Computed values

Ruddlesden-Popper Sr3Fe2O6 in I4/mmm, tetragonal by r²SCAN+rVV10 → enthalpy of formation -2.58 eV per atom; vs experimental value: formation enthalpy -684.6 kcal/mol (298 K)
VSe2Br2 in P-1 by r²SCAN+rVV10 → enthalpy of formation -0.72 eV per atom
tetragonal HfSiTe in P4/nmm, tetragonal by r²SCAN+rVV10 → enthalpy of formation -0.81 eV per atom
La2(CN2)NCl in Cmmm by r²SCAN+rVV10 → enthalpy of formation -1.64 eV per atom
orthorhombic BaCaSi in Pnma, orthorhombic by r2SCAN → enthalpy of formation -0.54 eV per atom
monoclinic Ca7Cu16CrS16 in C2/m, monoclinic by r²SCANh → enthalpy of formation -1.07 eV per atom
tetragonal CaV3O6 in P4_2/nmc, tetragonal by r²SCAN+U → enthalpy of formation -2.69 eV per atom
tetragonal Zr2Ge in I4/mcm, tetragonal by r²SCAN+rVV10 → enthalpy of formation -0.83 eV per atom
monoclinic BaP3 in P2_1/c, monoclinic by r²SCAN+rVV10 → enthalpy of formation -0.84 eV per atom
Pb16PdZr12Ti3O48 in P1 by r2SCAN → enthalpy of formation -2.55 eV per atom
triclinic Sc17CrIr6O36 in P1, triclinic by r2SCAN → enthalpy of formation -2.96 eV per atom
orthorhombic HfCoCu in Cmcm, orthorhombic by r2SCAN → enthalpy of formation -0.19 eV per atom